Simulation summary

DFT (r2SCAN) run on BaBi2O5 (Cmcm) finished: modulus of rigidity (G) = 26.3 GPa, Young's modulus E = 72.5 GPa, lateral contraction ratio ν = 0.38, mass density = 7.46 g/cc, inverse volume compressibility = 97.4 GPa, universal anisotropy factor AU = 1.4
DFT (r2SCAN) run on Sr2ZrGeO6 (Fm-3m) finished: electron band mass = 1.20 m_0
DFT (r2SCAN) run on Hf3N8Sc3Ti (No. 166) finished: number of electrons in occupied 3d states per Sc atom = 1.4, centroid of the occupied Sc 3d PDOS (EF = 0) = -3.75 eV, number of electrons in occupied 5d states per Hf atom = 2.1, centroid of the occupied Hf 5d PDOS (EF = 0) = -4.37 eV, number of electrons in occupied 3d states per Ti atom = 2.2, centroid of the occupied Ti 3d PDOS (EF = 0) = -3.98 eV
DFT (r2SCAN) run on Ge13PSi17Zn (No. 1) finished: mean atoms-in-molecules (AIM) charge on Zn = 0.26 e, mean atoms-in-molecules (AIM) charge on Ge = -0.17 e, mean atoms-in-molecules (AIM) charge on Si = 0.17 e, mean atoms-in-molecules (AIM) charge on P = -0.92 e
DFT (r2SCAN) run on Ge3Pd6Sr2 (No. 189) finished: volume per atom = 19 Å³ per atom
r2SCAN+rVV10 run on Cu2FeGeTe4 (No. 121) finished: bulk modulus divided by modulus of rigidity = 2.39, longitudinal speed of sound = 3.85 km/s, transverse elastic wave velocity vt = 2.00 km/s, mean sound velocity vm = 2.23 km/s, Debye characteristic temperature = 223 K, amorphous limit of the lattice thermal conductivity = 0.49 W/m-K
DFT (r2SCAN) run on α-WB (I41/amd) finished: Drude plasma energy ħΩ_p = 5.90 eV, root-mean-square Fermi velocity = 7.04 ×10⁵ m/s, λ × ρ0 = 10.6 ×10⁻¹⁶ Ω m², ωp,min = 4.97 eV, max. plasma freq. = 6.31 eV, electrical resistivity times electron mean free path (ρ·λ) for transport along the best axis = 9.33 ×10⁻¹⁶ Ω m²
r2SCAN+rVV10 run on K6CoSe4 (P63mc) finished: hole effective mass along c = 9.0 m_0